DFT (LDA) run on ordered Pd2Si0.5Ge0.5 (space group Imma, No. 74) finished: density of states within about 0.4 eV of the Fermi level = 0.205 states/eV per atom
DFT (r2SCAN) run on In7Sn2 (space group P-31m), +0.8% biaxial strain in the (11-20) plane finished: strain normal to the (11-20) plane = -0.639 %
DFT (LDA) run on half-Heusler MgPtSb (space group F-43m) finished: volume = 20 Å³/atom
rMS-RPBEl run on Ti2WAl (space group P4/mmm) finished: density of states within about 0.4 eV of the Fermi level = 0.642 states/eV per atom
MACE-MPA-0 (machine-learned potential) run on Ni5Pb (space group R32, No. 155), on the lattice of Pd5Pb (remark: without LO-TO splitting) finished: top optical phonon = 142 cm-1
DFT (PBEsol) run on ordered Cd0.5Zn0.5O (space group Pmc21, No. 26) (remark: without LO-TO splitting) finished: top optical phonon = 522 cm-1
hybrid DFT (HSE06) run on Cd2AlBiO6 (space group R3) finished: energy of formation = -1.4 eV/atom
PET-OMat-S (machine-learned potential) run on Cd4SSe3 (space group R3m) (remark: without LO-TO splitting) finished: top optical phonon = 257 cm-1